DFT results

Task: estimate the r²SCAN result for Rb3Ca(PO4)2 [C2/m, no. 12].
Answer: net magnetic moment 0.07 μB per atom

Task: estimate the r²SCAN result for Y2MgFe2 [Cmmm, no. 65].
Answer: net magnetic moment 0.80 μB per atom